## TiIrAl2 (I4/mmm)
PBEsol results
mean density of states in a window of roughly ±0.2 eV centred on EF: 0.825 states/eV per atom
⟨vF⟩: 2.663 10⁵ m/s
spin polarisation in the vicinity of the Fermi level: 77.70 %
maximum local spin moment: 0.929 Bohr magnetons

## orthorhombic CaCdPtSn (#38)
MACE-MPA-0 (machine-learned potential) results
heat of formation: -0.7 eV/atom